Calculated properties

ωB97X-D3(BJ) predicts that the reactant complex of the gas-phase oxidative addition Ru(PhEt) + HBr → RuH(PhEt)Br (triplet; PhEt: ethylbenzene) has a net Hirshfeld charge on the first reactant moiety of -0.14 e and an integrated spin density on the atoms of reactant 1 of 1.91.